Within HSE06, Al4Y5La (space group P4/mmm, no. 123) is found to have a near-Fermi-level density of states (DOS, window half-width ≈ 0.2 eV) of 0.492 states/eV per atom.

ZnAgAu2 (space group P4/mmm, no. 123) was studied in AM05, where its near-Fermi-level density of states (DOS, window half-width ≈ 0.2 eV) equals 0.264 states/eV per atom and its average vF equals 11.52 10⁵ m/s.

Ge7Sn (space group Cm, no. 8) was studied in HSE06, where its near-Fermi-level density of states (DOS, window half-width ≈ 0.2 eV) equals 0.005 states/eV per atom.

LiSeS7 (space group Cm) was studied in HSE06+D3(BJ), where its near-Fermi-level density of states (DOS, window half-width ≈ 0.2 eV) equals 0.214 states/eV per atom.

Cu2Zn3V (space group P4/mmm, no. 123) was studied in HSE06, where its near-Fermi-level density of states (DOS, window half-width ≈ 0.2 eV) equals 0.296 states/eV per atom.

Ga2AuLa (space group R-3m, no. 166) (-1.5% biaxial strain in the (0001) plane) was studied in PBEsol, where its near-Fermi-level density of states (DOS, window half-width ≈ 0.2 eV) equals 0.503 states/eV per atom, its average vF equals 5.320 10⁵ m/s, its energy difference ΔE with respect to the unstrained lattice equals 5.142 meV atom⁻¹ and its mean in-plane normal stress in the tension-positive convention equals -2.618 GPa.

Within r²SCAN-L, Zn3AgCa2 (space group R-3m, no. 166) is found to have a near-Fermi-level density of states (DOS, window half-width ≈ 0.2 eV) of 0.506 states/eV per atom.

Within PBEsol+D3(BJ), Al2Hg2Sr (space group I4/mmm, no. 139) is found to have a near-Fermi-level density of states (DOS, window half-width ≈ 0.2 eV) of 0.349 states/eV per atom.

niobium subcarbide (space group Pnnm, no. 58) was studied in rev-vdW-DF2, where its near-Fermi-level density of states (DOS, window half-width ≈ 0.2 eV) equals 0.452 states/eV per atom and its E − E(P-3m1) equals -10.58 meV atom⁻¹.

Within optB88-vdW, Al3AgTi (space group P3m1, no. 156) (on the lattice of TiCuAl3) is found to have a near-Fermi-level density of states (DOS, window half-width ≈ 0.2 eV) of 0.585 states/eV per atom.

Within rVV10, RhLaAs (space group I41md, no. 109) is found to have a near-Fermi-level density of states (DOS, window half-width ≈ 0.2 eV) of 0.580 states/eV per atom.

Within rev-vdW-DF2, Ga3RuSr (space group I4mm, no. 107) is found to have a near-Fermi-level density of states (DOS, window half-width ≈ 0.2 eV) of 0.561 states/eV per atom.

Within r²SCAN-L, LaNiO3 (space group Imma) (+1.5% shear strain between [010] and [001]) is found to have a near-Fermi-level density of states (DOS, window half-width ≈ 0.2 eV) of 0.308 states/eV per atom.

Al2PtHf6 (space group P-62m, no. 189) was studied in OFR2, where its near-Fermi-level density of states (DOS, window half-width ≈ 0.2 eV) equals 0.798 states/eV per atom.

Within PBEsol, osbornite (titanium mononitride) (+3.6% shear strain between [001] and [110]) is found to have a near-Fermi-level density of states (DOS, window half-width ≈ 0.2 eV) of 0.400 states/eV per atom, an average vF of 7.267 10⁵ m/s, a direction-averaged Drude plasma frequency of 7.910 eV, a ρ × λ (directional average) of 5.926 10⁻¹⁶ Ω m², an energy difference ΔE with respect to the unstrained lattice of 6.632 meV atom⁻¹ and a shearing stress (τ) of 6.166 GPa. As measured, unstrained TiN (Fm-3m) has a plasma energy of 7 eV.

Within LDA, AlRu3Nb4 (space group P4/mmm, no. 123) is found to have a near-Fermi-level density of states (DOS, window half-width ≈ 0.2 eV) of 1.070 states/eV per atom.

Nb3W2C5 (space group P-6m2, no. 187) (on the lattice of W2Mo3C5) was studied in LDA, where its near-Fermi-level density of states (DOS, window half-width ≈ 0.2 eV) equals 0.449 states/eV per atom.

Ag7Ni (space group Fm-3m, no. 225) was studied in MS-B86bl, where its near-Fermi-level density of states (DOS, window half-width ≈ 0.2 eV) equals 0.300 states/eV per atom.

RuW2NbN4 (space group P3m1, no. 156) was studied in SOGGA, where its near-Fermi-level density of states (DOS, window half-width ≈ 0.2 eV) equals 0.482 states/eV per atom.

niobium arsenide (space group P4/nmm, no. 129) (on the lattice of HfAs) was studied in PBEsol, where its near-Fermi-level density of states (DOS, window half-width ≈ 0.2 eV) equals 0.785 states/eV per atom, its average vF equals 4.253 10⁵ m/s, its direction-averaged Drude plasma frequency equals 5.411 eV, its ωp (basal plane) equals 6.218 eV, its ħω_p,c equals 3.240 eV and its ρ × λ (directional average) equals 8.544 10⁻¹⁶ Ω m².

Within WC, Pd3CaGe (space group P4mm, no. 99) is found to have a near-Fermi-level density of states (DOS, window half-width ≈ 0.2 eV) of 0.263 states/eV per atom.

Within MS2, CdO (space group Fm-3m) is found to have a near-Fermi-level density of states (DOS, window half-width ≈ 0.2 eV) of 0.206 states/eV per atom and an average vF of 2.301 10⁵ m/s.

Within PBEsol, MoN (space group P63/mmc) (+2.4% biaxial strain in the (10-10) plane) is found to have a near-Fermi-level density of states (DOS, window half-width ≈ 0.2 eV) of 0.405 states/eV per atom, an energy difference ΔE with respect to the unstrained lattice of 27.55 meV atom⁻¹ and a mean in-plane normal stress in the tension-positive convention of 17.89 GPa.

SrMg3Cd2 (space group P6/mmm) was studied in OFR2, where its near-Fermi-level density of states (DOS, window half-width ≈ 0.2 eV) equals 0.517 states/eV per atom.

Within r2SCAN, Al3PtLa (space group I4mm, no. 107) is found to have a near-Fermi-level density of states (DOS, window half-width ≈ 0.2 eV) of 0.475 states/eV per atom, a direction-averaged Drude plasma frequency of 4.444 eV, an ωp (basal plane) of 4.596 eV, a ħω_p,c of 4.123 eV, a ρ × λ (directional average) of 14.98 10⁻¹⁶ Ω m² and a ρ0λ within the basal plane of 14.34 10⁻¹⁶ Ω m².

Ti2CSi (space group Pmc21, no. 26) was studied in LDA, where its near-Fermi-level density of states (DOS, window half-width ≈ 0.2 eV) equals 0.260 states/eV per atom.

Within r²SCAN+D3(BJ), Cu2MgCa3 (space group P4/mmm, no. 123) is found to have a near-Fermi-level density of states (DOS, window half-width ≈ 0.2 eV) of 0.779 states/eV per atom.

discandium carbide (space group I41/amd, no. 141) was studied in r²SCAN-L, where its near-Fermi-level density of states (DOS, window half-width ≈ 0.2 eV) equals 0.521 states/eV per atom.

FeNiSe2 (space group P-4m2, no. 115) was studied in LDA (remark: not the ground state), where its near-Fermi-level density of states (DOS, window half-width ≈ 0.2 eV) equals 0.925 states/eV per atom, its average vF equals 2.319 10⁵ m/s, its spin polarization near the Fermi level equals 52.22 % and its largest on-site spin moment equals 1.527 Bohr magnetons.

Within r2SCAN, Sn2GeSi2 (space group R-3m) is found to have a near-Fermi-level density of states (DOS, window half-width ≈ 0.2 eV) of 0.090 states/eV per atom.

Within r²SCAN+D3(BJ), CdNaRbF6 (space group P312, no. 149) (+1.5% shear strain between [11-20] and [0001]) is found to have a near-Fermi-level density of states (DOS, window half-width ≈ 0.2 eV) of 1.218 states/eV per atom.

Ti3Ru4Cu (space group R-3m) (on the lattice of Ti3Ru4Al) was studied in SCAN, where its near-Fermi-level density of states (DOS, window half-width ≈ 0.2 eV) equals 0.649 states/eV per atom.